r²SCAN gives hexagonal FeSi2Ti6 [P-62m, no. 189] a Ti 3d electron count per atom (filled states) of 3.0, an EF-referenced center of mass of the occupied Ti 3d partial DOS of -1.48 eV, a Fe 3d electron count per atom (filled states) of 7.0, an EF-referenced center of mass of the occupied Fe 3d partial DOS of -1.93 eV, a Si 3p electron count per atom (filled states) of 3.2 and an EF-referenced center of mass of the occupied Si 3p partial DOS of -3.06 eV.

r²SCAN gives Ca3Cu2Ge4 [C2/m] a Cu 3d electron count per atom (filled states) of 9.7, an EF-referenced center of mass of the occupied Cu 3d partial DOS of -3.26 eV, a Ge 4s electron count per atom (filled states) of 1.6, an EF-referenced center of mass of the occupied Ge 4s partial DOS of -8.53 eV, a Ge 4p electron count per atom (filled states) of 3.5 and an EF-referenced center of mass of the occupied Ge 4p partial DOS of -2.59 eV.